Within ωB97X-D3(BJ), the gas-phase protolysis Al(CH3CH(CH3)O)(CH3)(OH) + H2O → Al(CH3CH(CH3)O)(OH)2 + CH4 is found to have an interatomic distance R(Al-O) of the newly created bond in the first product of 1.69 angstrom, a Mayer bond order of the first product's new aluminum–oxygen bond of 1.24, a Hirshfeld atomic charge of aluminum in product 1 of 0.69 e, a H–C internuclear separation for the new bond in the second-listed product of 1.10 angstrom and a MBO(H–C) for the new bond in the second product of 1.00.

the transition state of the gas-phase ligand exchange Cu(dmap)2 + Al(CH3)3 → Cu(dmap)(CH3) + Al(dmap)(CH3)2 (doublet path; dmap: 1-dimethylamino-2-propoxide) was studied in ωB97X-D3(BJ), where its r_Al–O (forming bond) equals 1.80 angstrom and its Mayer bond order of the forming Al-O bond equals 0.87.

the product complex of the gas-phase ligand exchange Pt(acac)2 + Al(CH3)2Cl → Pt(acac)Cl + Al(acac)(CH3)2 (singlet; acac: acetylacetonate) was studied in ωB97X-D3(BJ), where its aluminum–oxygen distance for the bond that the reaction forms equals 1.87 angstrom and its Al–O Mayer BO (bond made in the reaction) equals 1.25.

Within ωB97X-D3(BJ), the transition state of the gas-phase ligand exchange Cu(acac)2 + Al(C2H5)3 → Cu(C2H5)(acac) + Al(C2H5)2(acac) (doublet path, step 1 of 2; acac: acetylacetonate) is found to have an aluminum–oxygen distance for the bond that the reaction forms of 2.01 angstrom and an Al–O Mayer BO (bond made in the reaction) of 0.38.

Within ωB97X-V, the transition state of the gas-phase ligand exchange Ru(acac)2(CO)2 + AlCl3 → Ru(acac)Cl(CO)2 + Al(acac)Cl2 (singlet path, step 1 of 2; acac: acetylacetonate) is found to have an aluminum–oxygen distance for the bond that the reaction forms of 1.80 angstrom and an Al–O Mayer BO (bond made in the reaction) of 0.77.